Simulation summary

Compound; Method; Remark; Result
amorphous Ga45Sn35Zn20 oxide; r2SCAN+rVV10; a learned potential made the glass; "mean Born charge of Ga 3.05 e; mean Born charge of O -2.05 e; mean Born charge of Sn 4.06 e; mean Born charge of Zn 2.21 e"
Si0.81Sr0.19OxNy glass (N/(N+O) = 0.38); r2SCAN+rVV10; a learned potential made the glass; "mean Born charge of N -2.17 e; mean Born charge of O -1.87 e; mean Born charge of Si 3.15 e; mean Born charge of Sr 2.48 e"
Al2O3-SiO2-Y2O3-La2O3 glass (33.3 mol% SiO2, 12.5 mol% Y2O3 and 11.7 mol% La2O3, balance Al2O3); r2SCAN+rVV10; a learned potential made the glass; "mean Born charge of Al 2.75 e; mean Born charge of La 3.94 e; mean Born charge of O -1.95 e; mean Born charge of Si 3.14 e; mean Born charge of Y 3.63 e"
Ge16S50Te34 glass; r2SCAN+rVV10; a learned potential made the glass; "mean Born charge of Ge 2.81 e; mean Born charge of S -1.44 e; mean Born charge of Te 0.76 e"
Zr0.5Hf0.3La0.2OxNy glass (N/(N+O) = 0.15); r2SCAN+rVV10; a learned potential made the glass; "mean Born charge of Hf 4.91 e; mean Born charge of La 4.34 e; mean Born charge of N -3.23 e; mean Born charge of O -2.65 e; mean Born charge of Zr 5.02 e"
B0.6C0.1N0.3 glass (ρ = 2.279 g/cm³); r2SCAN+rVV10; a learned potential made the glass; "mean Born charge of B 1.52 e; mean Born charge of C -1.99 e; mean Born charge of N -2.36 e"
As40Se27Te33 glass; r2SCAN+rVV10; a learned potential made the glass; "mean Born charge of As 1.27 e; mean Born charge of Se -1.37 e; mean Born charge of Te -0.41 e"
Nb2O5-Al2O3-TiO2-GeO2 glass (26.1 mol% GeO2, 23.9 mol% Nb2O5 and 21 mol% Al2O3, balance TiO2); r2SCAN+rVV10; a learned potential made the glass; "mean Born charge of Al 3.18 e; mean Born charge of Ge 3.82 e; mean Born charge of Nb 5.63 e; mean Born charge of O -2.18 e; mean Born charge of Ti 4.70 e"
Y2O3/Al2O3-doped SiO2 glass (16.4 mol% Y2O3 and 4.8 mol% Al2O3); r2SCAN+rVV10; a learned potential made the glass; "mean Born charge of Al 2.72 e; mean Born charge of O -1.79 e; mean Born charge of Si 3.22 e; mean Born charge of Y 3.60 e"
Si0.95B0.05OxNy glass (N/(N+O) = 0.8); r2SCAN+rVV10; a learned potential made the glass; "mean Born charge of B 2.12 e; mean Born charge of N -2.36 e; mean Born charge of O -1.99 e; mean Born charge of Si 3.29 e"
Ga0.95Zn0.05O1.475 glass; r2SCAN+rVV10; a learned potential made the glass; "mean Born charge of Ga 2.96 e; mean Born charge of O -1.98 e; mean Born charge of Zn 2.18 e"
amorphous Hf69Nb25Bi6 oxide; r2SCAN+rVV10; a learned potential made the glass; "mean Born charge of Bi 4.38 e; mean Born charge of Hf 5.11 e; mean Born charge of Nb 5.71 e; mean Born charge of O -2.48 e"
Si0.85Y0.15O1.925 glass; r2SCAN+rVV10; a learned potential made the glass; "mean Born charge of O -1.71 e; mean Born charge of Si 3.27 e; mean Born charge of Y 3.46 e"
amorphous Ti40Al33Hf27 oxide; r2SCAN+rVV10; a learned potential made the glass; "mean Born charge of Al 3.16 e; mean Born charge of Hf 5.02 e; mean Born charge of O -2.33 e; mean Born charge of Ti 4.69 e"
ZrO2-Ta2O5-Nb2O5 glass (18.7 mol% Ta2O5 and 14.7 mol% Nb2O5, balance ZrO2); r2SCAN+rVV10; a learned potential made the glass; "mean Born charge of Nb 5.86 e; mean Born charge of O -2.51 e; mean Born charge of Ta 5.98 e; mean Born charge of Zr 5.35 e"
La2O3-ZrO2 glass (40.8 mol% La2O3, balance ZrO2); r2SCAN+rVV10; a learned potential made the glass; "mean Born charge of La 4.18 e; mean Born charge of O -2.62 e; mean Born charge of Zr 4.89 e"